Pb3SnSe3Te in R3m (-1% biaxial strain in the (0001) plane) was studied in r2SCAN meta-GGA, where its ΔE vs. the undeformed cell equals 1.190 meV atom⁻¹ and its avg. in-plane stress (+ = tension) equals -0.682 GPa.
Within DFT (PBEsol), La₃YS₆ in P3m1, no. 156 (-1.5% biaxial strain parallel to (11-20), zero out-of-plane strain) is found to have a ΔE vs. the undeformed cell of 4.904 meV atom⁻¹ and an avg. in-plane stress (+ = tension) of -2.189 GPa.